* α-quartz SiO2 [P3221], Sn on Si's site next to interstitial H, net spin 0 μB at charge +1 and 1 μB at charge 0: hybrid DFT (HSE06) ΔQ (+1/0) 8.11 amu^½ Å, largest single-atom relaxation between charge states +1 and 0 0.59 Å